HSE06 hybrid DFT run on A15 Nb3Ge in Pm-3n, Fe substituting for Ge, 1 in 8 finished: energy of substitution = 3.0 eV
PET-OMat-S (machine-learned potential) run on Sc3MnAl3Si2 in P31m, Sn substituting for Si, 1 in 6 (remark: not the ground state) finished: energy of substitution = 0.9 eV
r2SCAN meta-GGA run on hexagonal GaAuHf₄N₂ in P6̄m2, substitutional Al impurity at the Ga site, 1 of 4 replaced finished: energy of substitution = 0.2 eV
r2SCAN meta-GGA run on CeIrIn5 in P4/mmm, Sn substituting for In (12-fold site), 1 in 20 (remark: doubtful: it includes the strain energy of another functional's geometry) finished: energy of substitution = 0.0 eV
DFT-LDA run on rhombohedral Sn₄AuCo₂ in R3̄m, substitutional Cu impurity at the Co site, 1 of 8 replaced (remark: doubtful: it includes the strain energy of another functional's geometry) finished: energy of substitution = 0.2 eV
r2SCAN meta-GGA run on tetragonal BiAg₂BaAs in P4/nmm, substitutional Sr impurity at the Ba site, 1 of 8 replaced finished: energy of substitution = 0.4 eV
PET-OMat-S (machine-learned potential) run on Ge7Si7C2 in P1, Sn substituting for Si (site 2 of 7), 1 in 14 finished: energy of substitution = 0.7 eV
HSE06 hybrid DFT run on ilmenite-type ZnTiO3 in R-3, Hg substituting for Zn, 1 in 8 finished: energy of substitution = 3.3 eV
r2SCAN meta-GGA run on VPt3 in Pm-3m, Zn substituting for Pt, 1 in 24 finished: energy of substitution = -0.2 eV
DFT-LDA run on tetragonal AlGaIn₂N₄ in P4̄2m, substitutional Sn impurity at the Ga site, 1 of 4 replaced (remark: doubtful: it includes the strain energy of another functional's geometry) finished: energy of substitution = 1.8 eV
MACE-MPA-0 (machine-learned potential) run on ramsdellite TiO2 in Pnma, Na substituting for Ti, 1 in 8 finished: energy of substitution = 7.5 eV
PET-OMat-S (machine-learned potential) run on hexagonal YSi₂ in P6/mmm, substitutional Zn impurity at the Si site, 1 of 16 replaced finished: energy of substitution = -0.6 eV
rMS-RPBEl run on kagome-staircase V₂Ni₃O₈, substitutional Sb impurity at the Ni site (site 1 of 2), 1 of 6 replaced (remark: doubtful: it includes the strain energy of another functional's geometry) finished: energy of substitution = 2.3 eV
r2SCAN meta-GGA run on monoclinic ZnBF₅ in C2/c, substitutional Au impurity at the Zn site, 1 of 4 replaced finished: energy of substitution = 5.1 eV
MACE-MPA-0 (machine-learned potential) run on orthorhombic Cu₃Sr₂O₅ in Cmmm, substitutional Rb impurity at the Sr site, 1 of 8 replaced finished: energy of substitution = 3.8 eV
DFT (PBEsol) run on δ-Al₃Pd₂ in P3̄m1, substitutional W impurity at the Pd site, 1 of 18 replaced finished: energy of substitution = 3.6 eV
r2SCAN meta-GGA run on SnGe5Te6 in Pm, C substituting for Ge (site 3 of 3), 1 in 10 finished: energy of substitution = 4.1 eV
r2SCAN meta-GGA run on triclinic KCN₆O₂ in P1̄, substitutional P impurity at the C site, 1 of 4 replaced finished: energy of substitution = 1.7 eV
WC run on C15 Cr₂Ti, substitutional Ta impurity at the Ti site, 1 of 8 replaced (remark: doubtful: it includes the strain energy of another functional's geometry) finished: energy of substitution = -0.2 eV
r2SCAN meta-GGA run on orthorhombic LuLaO₃ in Pnma, substitutional Hf impurity at the Lu site, 1 of 8 replaced (remark: doubtful: two programs disagree under PBEsol) finished: energy of substitution = 1.8 eV
r²SCAN+SOC run on tetragonal W₇Ti in P4/mmm, substitutional vanadium impurity at the Ti site, 1 of 4 replaced finished: energy of substitution = 0.0 eV
r²SCAN+D3(BJ) run on triclinic BiBr in P1̄, substitutional Pb impurity at the Bi site (site 1 of 4), 1 of 16 replaced finished: energy of substitution = -0.1 eV
PET-OMAD-S (machine-learned potential) run on WZ InP, substitutional Al impurity at the In site, 1 of 24 replaced finished: energy of substitution = -0.7 eV
HSE06 hybrid DFT run on wurtzite-stannite ZnCu₂SiSe₄, substitutional Pb impurity at the Zn site, 1 of 4 replaced finished: energy of substitution = 1.2 eV